We ran transition-state theory on ωB97M-V//r²SCAN+rVV10 on tetrakis(dimethylamido)hafnium adsorbed on a full inhibitor layer of butanethiol (bound by BuSH → C4H9S* + H*; 0.7 per nm²) on dried a-SiO2 with strained, exposed Si sites and 1.4 free OH/nm² (1.45 nm² surface unit cell, gas-phase pressure of 10 Pa) (remark: not checked against measurements; one patch of a glass that a learned potential made; the slab has a lower form; with estimated vibrations) and found that its log10 of the equilibrium site occupancy (fraction of sites) by the intact molecule at 250 °C, neglecting reactions is -0.3.